crystal; space group; system; method; valence band maximum below the vacuum level [eV]
GaS2(10-1) surface; P-1; S termination above Ga, from the bulk band edges; HSE06; 6.47